Calculated properties

At the PBE level, In3Sc2Y3N8 (Pm) (+3% [010] uniaxial strain, lateral dimensions fixed) shows a hole mass (harmonic mean over directions) of 2.818 m_e and a uniaxial stress, positive in tension of 5.279 GPa.